With TPSS, we obtain for Hf3ZrO8 (space group P-4m2) a mean electron mass of 1.02 electron masses.
With DFT-PBE, we obtain for Pb$_{5}$S$_{3}$Se$_{2}$ (space group Imm2, No. 44) (remark: doubtful) a mean electron mass of 0.17 electron masses.
Calculations on Pb$_{2}$HfTiO$_{6}$ (space group P4/mmm, No. 123) with DFT-PBE (remark: doubtful) yield a mean electron mass of 0.74 electron masses.
Calculations on MgZn$_{4}$O$_{5}$ (space group I$\bar{4}$m2, No. 119) (at 2.5 GPa) with DFT-PBEsol yield a mean electron mass of 0.19 electron masses.